compound, symmetry, case, method, remark, result
Sn3C6Si, R3m, -, r2SCAN+rVV10, -, N(E) within ~0.2 eV of EF 0.085 states/eV per atom
Rh₃Pt, "Pm-3m, #221", -, SCAN, -, ΔEf -0.1 eV per atom
Sn5Ge2Si3, Imm2, "-2.4% biaxial strain in the (100) plane, other dimensions held", DFT-HSE06, -, calculated bandgap 0.0 eV
SrPb₅S₆, "C2/m, #12", -, DFT-PBEsol, -, frequency of the lowest Γ-point optical mode (negative values denote imaginary frequencies) 49.78 cm⁻¹
delafossite ScCuO2, R-3m, -, SevenNet-l3i5 (machine-learned potential), -, ΔEf -2.4 eV per atom
Ti₂Si₃C₅, "P3m1, #156", -, OFR2, -, ΔEf -0.2 eV per atom
ZrPtGe₂, "P4/nmm, #129", -, DFT-HSE06, -, atomic volume 17 Å³/atom
MgWO₄, "I4₁/a, #88", -, PET-OMat-S (machine-learned potential), -, highest phonon frequency at q = 0 for the cell used in the calculation 839.0 cm⁻¹
In7NP3As3, R3m, -, PET-OMat-S+D3(BJ) (machine-learned potential), -, bulk elastic modulus 63 GPa
Ba₂SrRuO₆, "I4/m, #87", -0.5% (001) biaxial strain, DFT-r2SCAN, not the ground state, magnetic moment per atom 0.2 Bohr magnetons per atom
Sr3Co2O6, I4/mmm, -, DFT-PBEsol, -, C13 73.87 GPa; C33 198.8 GPa; C44 62.07 GPa; largest atomic spin magnetic moment 1.831 Bohr magnetons; Hill-averaged Poisson ratio 0.267; polycrystalline P-wave velocity 6.193 km s⁻¹
BaNaMg₂In₂, "P-3m1, #164", -, DFT-HSE06, -, ΔEf -0.2 eV per atom